First-principles data

Lu2ZnS4 (space group Fd-3m)
functional: PET-OMat-S+D3(BJ) (machine-learned potential)
formation enthalpy: -1.8 eV per atom

hcp K
functional: MACE-MPA-0 (machine-learned potential)
C44: 0.79 GPa